Calculated properties

EAM (force field) gives tetragonal Ta₈Co (I4/mmm) a lowest q = 0 optical phonon frequency ν_opt (minus sign if imaginary) of 52.24 cm⁻¹. PBEsol predicts that orthorhombic YPd₃Au₄ (Immm) has a lowest q = 0 optical phonon frequency ν_opt (minus sign if imaginary) of 65.36 cm⁻¹. SevenNet-l3i5 (machine-learned potential) predicts that tetragonal RuFe₂Al₃ (P4/mmm) has a lowest q = 0 optical phonon frequency ν_opt (minus sign if imaginary) of 120.6 cm⁻¹. MACE-MPA-0 (machine-learned potential) predicts that tetragonal FeCo₅Ni₂ (I4/mmm) has a lowest q = 0 optical phonon frequency ν_opt (minus sign if imaginary) of 133.4 cm⁻¹. r2SCAN predicts that Mn2Fe3Al3 (Immm) has a lowest q = 0 optical phonon frequency ν_opt (minus sign if imaginary) of 142.2 cm⁻¹. PBEsol predicts that K2PdS2 (Cmc21) has a lowest q = 0 optical phonon frequency ν_opt (minus sign if imaginary) of 24.34 cm⁻¹. PBEsol gives hexagonal TaIrRh (P6₃/mmc) a lowest q = 0 optical phonon frequency ν_opt (minus sign if imaginary) of 84.46 cm⁻¹. r2SCAN gives Mn2Fe2Co (R3m) a lowest q = 0 optical phonon frequency ν_opt (minus sign if imaginary) of 114.0 cm⁻¹. MACE-MPA-0 (machine-learned potential) gives Mg2AgAlS4 (I-42m) a lowest q = 0 optical phonon frequency ν_opt (minus sign if imaginary) of 58.96 cm⁻¹. PBEsol gives trigonal Y₃ZnAl₂ (P3̄m1) a lowest q = 0 optical phonon frequency ν_opt (minus sign if imaginary) of 64.13 cm⁻¹. PBEsol predicts that rhombohedral Ag₂CuAl₂ (R3̄m) has a lowest q = 0 optical phonon frequency ν_opt (minus sign if imaginary) of 58.23 cm⁻¹. PBEsol gives hexagonal Hf₄AuSnN₂ (P6̄m2) a lowest q = 0 optical phonon frequency ν_opt (minus sign if imaginary) of 50.77 cm⁻¹.